Formula  Space group  Case  Method  Remark  DOS near EF (about ±0.2 eV) [states/eV per atom]
AgCuAl  P3m1, no. 156  strained +6.75% in shear between [1-100] and [11-20]  GGA-PBEsol  doubtful: the k-mesh, or the interpolation on it, may be too coarse  0.290